Computed values

r2SCAN+rVV10 on r2SCAN geometries run on CoSi₂ (Fm3̄m), (111) cleavage with Ru replacing Co atoms at the fracture plane, CaF2-type structure, Ru areal density 2.05 nm⁻² or 1 per 4 in-plane primitive cells, neutral supercell, cut between layers spaced 1.53 Å, Si outermost on both faces (remark: not checked against measurements) finished: change in relaxed work of separation per Ru atom (bulk-to-surface segregation energy, negative if embrittling) = -0.45 eV, relative change in relaxed cleavage energy compared with the pristine crystal = -3.9 %, relaxed W_sep (total for the two surfaces) = 3.69 J/m2